Task: estimate the PET-OMat-S (machine-learned potential) result for indium incorporated on the silicon sublattice (InSi) (site 5 of 5) in monoclinic W₃GeSi₅ (Cm) (1 out of 15).
Answer: substitution energy E_sub 2.33 eV

Task: estimate the DFT-PBE result for the (110) surface of B1 LiCl (3.6 Å thick film).
Answer: electron affinity 1.83 eV

Task: estimate the HSE06@PBE result for a 2D form of tetragonal SnGeS₄ (I4₁/a) (3 ML).
Answer: ionisation energy 6.53 eV

Task: estimate the DFT-PBE result for monoclinic thallium strontium lead iodide Tl₂SrPbI₆ (C2/m).
Answer: theoretical Eg 2.40 eV

Task: estimate the DFT-PBEsol result for nitrogen incorporated on the oxygen sublattice (NO) (site 3 of 4) in orthorhombic lanthanum tantalum oxide LaTaO₄ (Cmc2₁) (1 out of 16).
Answer: total spin magnetic moment of the cell 0.999 μ_B and maximum site-projected spin moment 0.476 μ_B

Task: estimate the revPBE result for the (110) surface of zinc blende InSb (11.7 Å thick film) (remark: doubtful: it includes the strain energy of another functional's geometry).
Answer: surface energy γ 0.29 J m-2

Q: What does DFT-PBEsol give for a neutral copper vacancy (VCu) in tetragonal copper oxide CuO (P4₂/mmc) (oxygen-rich, 32 atoms/cell)?
A: The formation enthalpy is -0.02 eV.

Q: What does DFT-HSE06 give for rhombohedral hafnium tin sulfide HfSn₃S₈ (R-3m)?
A: The theoretical largest gap near EF is 1.639 eV and the theoretical ε(lowest unoccupied) − ε(highest occupied) is 1.639 eV.